First-principles data

CdHgTe₂(001) (space group Pnma, no. 62), 12.1 Å film
functional: DFT (LDA)
electron affinity (EA): 3.9 eV

NaGaO₂, thin film exposing the (010) face, about 7 Å thick, with Cu for the outermost Na
functional: DFT-PBEsol
electron affinity (EA): 4.2 eV

In2Al3P5 (space group R3m), (11-20) surface, 6.0 Å film
functional: PBEsol+D3(BJ)
electron affinity (EA): 5.0 eV

SrAuAs (space group I41md), (110) surface, 6.2 Å film
functional: HLE17
electron affinity (EA): 3.7 eV